crystal; symmetry; case; method; remark; result
perovskite CaTiO₃ supercell of 8 formula units with 1 Ti replaced by Y and 1 H added interstitially; -; most stable configuration found, fully relaxed cell, P1 symmetry; r2SCAN+rVV10; not checked against measurements; "maximum O displacement from the ideal position 0.77 Å; mean bond distance around H 0.994 Å; shortest bond distance involving hydrogen 0.994 Å; effective CN of H atoms 1"
the bcc W(110) / about 10 Å of melt-quenched Ta2N / bcc W(110) junction; -; mean of 3 small samples, listed from the bottom up, close-packed rows parallel; r2SCAN; "this method missed its lab check; a learned potential made the glass; the film is partly ordered; it has moments that may be an artifact"; "minimum rigid work of separation over all cuts 5.17 J/m^2; relaxed W_sep at the weakest rigid cut 3.84 J/m^2"
gas-phase dissociation ZnMe2(NH3) → ZnMe2 + NH3; -; -; r2SCAN-D4//ωB97X-D3(BJ); not checked against measurements; bond dissociation energy at 0 K 0.29 eV
gas-phase dissociation GaMe2(OEt) → GaMe2 + OEt; -; -; PBE0-D3(BJ)//ωB97X-D3(BJ); "not checked against measurements; a structure keeps a stray imaginary mode"; bond dissociation energy at 0 K 3.84 eV
amorphous Al₂O₃ bearing 7.2 OH groups per square nanometer; -; "surface Al atom (bonded to 4 O, and to C of the adsorbate; 1.5 Å below the adsorbate-free surface's top heavy atom) beside reacted ZnEt2 (split into C2H5Zn (on O) and C2H5 (on Al)), adsorption density 0.45 nm⁻²"; r2SCAN ΔSCF on r2SCAN+rVV10 geometries; "its lab check passed, but had no case like this; one small patch, and a learned potential made the glass; the surface is metastable, as it has a lower form; its calibration, in a metal, may not carry over; other products may be lower"; Al 2p3/2 core-level binding energy (CLBE, from the surface's pre-adsorption vacuum level, aligned to one measured peak) 78.88 eV
Ru; P63/mmc; free-standing 0.47 nm diameter [10-10] nanowire, 6 atoms per repeat; r2SCAN; -; "N_broken/N_bulk for bonds no longer than 3.17 Å in the ideal cut 53 %; share of atoms with fewer nearest neighbours than in the bulk (ideal cut) 100 %"
fifth transition state in the aqueous cleavage of the Si-N bond of Si(NHSiH3)F2-NHSiH3 (a cluster model of silicon nitride) by HF with H3O⁺; -; "3 further explicit waters, etchant at 1 mol/L, its parts already together, associative path; at this point: H transfer"; B3LYP-D4/C-PCM; -; "length of the Si–N bond to the leaving group 1.955 Å; imag. freq. (abs. value) 402 cm-1"
the aqueous cleavage of the Si-Si bond of SiH(SiH3)2-SiH3 (a cluster model of silicon) by HF; -; 3 further explicit waters, etchant at 1 mol/L, direct path with no adduct; ωB97M-V/SMD//B3LYP-D4; this method missed its lab check; "G_rel of the reactant complex (RC) at 25 °C, with the infinitely separated reactants set to zero 31.8 kJ/mol; relative free energy of the TS (Si-F formation, Si-Si cleavage and 3 H transfers, separated reactants = 0, 25 °C) 119.2 kJ/mol; Gibbs free energy of the product complex relative to the separated reactants at 25 °C -40.8 kJ/mol"
hafnon (HfSiO₄); -; Cu interstitial, lowest-energy state along the hop path; r2SCAN; not checked against measurements; "Ω_rel for q = +2 with EF at the valence-band maximum 8.1 Å3; relaxation volume at charge +2, Fermi level at the bottom of the conduction band 16.1 Å3"
4H-SiC (P63mc) with Al on 2.78% of the C sites (1.3×10²¹ cm⁻³); -; periodic array of neutral dopants, site beside 4 Si (quasi-cubic), at the undoped r2SCAN lattice, site symmetry 3m, no spin-orbit coupling; TASK on r2SCAN geometries; "not checked against measurements; another form is close in energy, and other methods may prefer it"; "calculated mean energy of the second-lowest minority-spin impurity band in the gap (above the valence band edge) 1.46 eV; calculated bottom of the second-lowest minority-spin impurity band in the gap (above the valence band edge) 1.14 eV; calculated top of the second-lowest minority-spin impurity band in the gap (above the valence band edge) 2.11 eV; filling of the second-lowest minority-spin impurity band in the gap 81 %; share on Al of the second-lowest minority-spin impurity band in the gap 21 %; percentage of the second-lowest-energy minority-spin dopant-induced gap band residing on atoms next to aluminum 31 %"
interstitial S inside the layer in free-standing monolayer MoS2 (2H) under 2% biaxial tension; -; -; rev-vdW-DF2; "the same atoms are lower as another defect; not checked against measurements"; binding energy of the free neutral atom to the sheet (positive if bound) -1.90 eV
Cl-loss channel forming TiClBr₂⁻ in DEA to gaseous TiCl₂Br₂; -; -; CCSD(T)//ωB97X-D3(BJ); "not checked against measurements; a large triples correction"; thermodynamic threshold (T = 0 K) 1.86 eV